DFT results

crystal, functional, remark, Φ_Bn [eV], Φ_Bp [eV]
ScRh3 on an AlN(000-1) substrate, r2SCAN with HSE06 band edges, this method failed its lab check, 1.34, 4.27
Ti2AlC on c-BN(110), r2SCAN with HSE06 band edges, this method failed its lab check, 3.18, 2.61